Calculations on a single Si adatom on Cu(111) with r2SCAN+rVV10 (remark: not checked against measurements) yield an adsorption energy referenced to the isolated gas-phase atom (negative if bound) of -4.114 eV.
Calculations on an Mo self-adatom on Mo(110) with DFT-PBEsol (remark: the same calculation in r2SCAN+rVV10 missed its lab check on metal adatoms) yield an adsorption energy referenced to the isolated gas-phase atom (negative if bound) of -5.888 eV.
With DFT-PBEsol, we obtain for a single Cu adatom on 1 ML pseudomorphic Mo/Ru(0001) (remark: the same calculation in r2SCAN+rVV10 missed its lab check on metal adatoms; the added element's arrangement is assumed) an adsorption energy referenced to the isolated gas-phase atom (negative if bound) of -3.872 eV.
Calculations on a single Ru adatom on W(110) with Ti in a quarter of its top layer with DFT-PBEsol (remark: the same calculation in r2SCAN+rVV10 missed its lab check on metal adatoms; the added element's arrangement is assumed) yield an adsorption energy referenced to the isolated gas-phase atom (negative if bound) of -7.680 eV.